DFT results

Task: estimate the HSE06 on r2SCAN geometries result for an O atom (bonded to 1 In, 1 Ga and 1 Zn; 3.75 Å from the defect) at an O vacancy (charge 0; the missing O was bonded to 1 In, 1 Ga and 2 Zn; nearest metals Zn at 1.7 Å, In at 1.7 Å, Zn at 1.8 Å, Ga at 2.4 Å and Ga at 3.6 Å) in amorphous In-Ga-Zn-O (In:Ga:Zn = 1:4:1) (remark: such values missed their lab check; a learned potential made the glass).
Answer: NQCC C_Q for ¹⁷O 5.75 MHz

Q: What does r2SCAN+rVV10 give for the reaction 1/2 O2(g) → O(surface) on Ir(111) + 15.7 O/nm² (adsorbed on the bare surface) (0.76 nm² supercell) (remark: this method missed its lab check; a rebuilt layer, which a real surface needn't reach)?
A: The integral reaction energy at this coverage, averaged from zero coverage is -1.28 eV and the mean energy of reaction for raising the coverage from 11.8 per nm² to this value is -0.55 eV.

Q: What does r²SCAN give for an O atom (bonded to 3 Ga; 2.68 Å from the defect) at an O vacancy holding two H (charge 0; as two H on metals; the missing O was bonded to 3 Ga; nearest metals Ga at 1.8 Å, Ga at 1.9 Å, Ga at 2.0 Å, Ga at 2.8 Å and Ga at 3.2 Å) in amorphous Ga2O3 (remark: not checked against measurements; a learned potential made the glass; with the core hole its sign may differ)?
A: The O 1s binding energy shift in the initial-state approximation, relative to the O mean in the pristine film is 0.09 eV and the O 1s BE shift (initial state only, same atom, defective minus pristine) is 0.19 eV.

Q: What does HSE06 ΔSCF on r2SCAN+rVV10 geometries give for a C atom (in C5H9N2, which has no bond to the surface; bonded to H and 2 N) of reacted 1,3-dimethylimidazol-2-ylidene (turned into C5H9N2 (with H from the slab, with no bond to the surface)) on TiO2(001) (anatase, hydroxylated, terminal OH at 4.7 nm⁻²) (θ = 0.78 nm⁻²) (remark: not checked against measurements; the real surface's full reconstruction is left out; other products may be lower)?
A: The core-level shift ΔE_B of C 1s referenced to C bonded to 2 N in isolated IMe molecules is 3.37 eV.

Task: estimate the r2SCAN+rVV10 result for wurtzite AlN with Mg and Zr substituting for 12.5% and 12.5% of all cations, respectively, and occupying entire [0001] cation columns (lowest unconstrained ferroelectric switching pathway identified for 48 f.u., Al36Mg6Zr6N48 supercell, zero external stress) (remark: not checked against measurements).
Answer: switching barrier E_b 72.3 meV per formula unit

Task: estimate the HSE06 on r2SCAN geometries result for the 12 Zn atoms in amorphous In-Zn-O with In:Zn = 5:1 (pristine, quenched model 6) (remark: such values missed their lab check; a learned potential made the glass).
Answer: average absolute nuclear quadrupole coupling constant C_Q of ⁶⁷Zn across all sites 21.9 MHz and average absolute nuclear quadrupole coupling constant (C_Q) of ⁶⁷Zn for the 10 sites with 4-fold oxygen coordination 22.7 MHz

Task: estimate the GGA-PBEsol result for the band of the bend of OH bonded to two Al (the 2nd highest in wavenumber of 4 such; 2 modes per cell) at the reacting site before the step Ru(chd)(CO)3 → Ru(chd)(CO)2* + CO (chd = 1,3-cyclohexadiene) on hydroxylated α-Al2O3(0001) (15.3 bridging OH/nm²) (1.4 nm² surface cell) (remark: such values missed their lab check in r2SCAN+rVV10).
Answer: mean harmonic wavenumber weighted by IR intensity 894 1/cm

Q: What does r2SCAN ΔSCF on r2SCAN+rVV10 geometries give for a C atom (bonded to 2 H, N and C) of intact adsorbed HNEtMe on uncovered (111) face of copper (θ = 1.14 nm⁻²) (remark: not checked against measurements; the hole is probably overscreened in this small cell)?
A: The core-level C 1s binding-energy shift (relative to C bonded to 2 H, N and C in gaseous HNEtMe, after adding the adsorbate-free surface's work function) is -0.52 eV and the final-state (screening) part of the C 1s shift (relative to C bonded to 2 H, N and C in gaseous HNEtMe, after adding the adsorbate-free surface's work function) is -2.18 eV.